Simulation summary

crystal; space group; method; result
CrMn₂Ru₅; Cm; r²SCAN; net magnetic moment 0.00 μB/atom
Sc3Rh4Si4; Immm; r²SCAN; "reflectance (450 nm) 49 %; reflectance (550 nm) 49 %; reflectance (633 nm) 53 %; reflectance (650 nm) 52 %"
TiPtCuAu; I4̄m2; r²SCAN; "colour CIELAB (L*) 80; colour CIELAB (a*) -2; colour CIELAB (b*) 2; colour CIELAB (C*) 3"
Rb₄Np₃O₁₀; I4/mmm; r2SCAN+U; "mean Bader charge (Rb) 0.85 e; mean Bader charge (Np) 2.72 e; mean Bader charge (O) -1.16 e"
Sn6As2TeSe3; C2/m; r2SCAN+rVV10; resistivity times mean free path along worst axis 24.2 ×10⁻¹⁶ Ω m²
Li₂UBr₆; C2/m; r2SCAN+U; "shear modulus 8.2 GPa; Young's modulus 20.1 GPa; Poisson ratio 0.23; density 4.47 g/cm³; hydrostatic bulk modulus 11.2 GPa; universal anisotropy index 0.74"
CeMoN₃; Pnma; r²SCAN; "electrons per atom (filled shells, Ce 5d) 1.5; band centre from the Fermi level (filled shells, Ce 5d) -4.25 eV; electrons per atom (filled shells, Ce 4f) 1.0; band centre from the Fermi level (filled shells, Ce 4f) -1.84 eV; electrons per atom (filled shells, Mo 4d) 3.8; band centre from the Fermi level (filled shells, Mo 4d) -4.64 eV"
MgRhZn₄; Pmma; r²SCAN; states at the Fermi level 0.30 per eV per atom
UH2Br2; C2/m; r2SCAN+rVV10; formation energy -1.05 eV/atom
ZrH₂S; R3m; r²SCAN; "hole mass (in the ab plane) 0.16 m_e; hole mass (along c) 2.5 m_e"
Mg₂HfO₄; Fd3̄m; HSE06; computed band gap 6.10 eV
SrZnAsBr; R3̄m; r2SCAN+rVV10; "mean Bader charge (Sr) 1.49 e; mean Bader charge (Zn) 0.56 e; mean Bader charge (As) -1.27 e; mean Bader charge (Br) -0.78 e"
Ni(NO3)3; Ima2; r2SCAN+U; computed band gap 0.00 eV
BiAuS2; P1; r2SCAN+rVV10; formation energy -0.19 eV/atom
Ti₃CoPd₂; P4/mmm; r²SCAN; "quadrupole coupling size (Pd) 46.2 MHz; highest NQR line (Pd) 13.9 MHz"
W₃Mo₁₃; Amm2; r²SCAN; resistivity times mean free path along worst axis 7.46 ×10⁻¹⁶ Ω m²